GaSbSeTe2 in R3m by PBE+D3(BJ) → energy of formation -0.21 eV per atom
tantalum pentoxide in Pmm2 by optB88-vdW → energy of formation -3.14 eV per atom [experiment: Ta2O5 (phase not stated): formation enthalpy = -2047 kJ/mol (298 K)]
NdGd3V4O16 in C222 by PBE+U → energy of formation -3.17 eV per atom
RuCu4 intermetallic in R-3m by r²SCAN → energy of formation 0.13 eV per atom
Nb3V3Sn2 intermetallic in R32 by LDA → energy of formation -0.13 eV per atom
scandium bismuth iron oxide Sc2BiFeO6 in Cm by PBEsol → energy of formation -2.25 eV per atom
ordered Sn0.125Ge0.75Si0.125 in Pm by MACE-MPA-0 (machine-learned potential) → energy of formation 0.04 eV per atom
VTaCN in P-6 by vdW-DF2 (remark: doubtful: it includes the strain energy of another functional's geometry) → energy of formation -0.65 eV per atom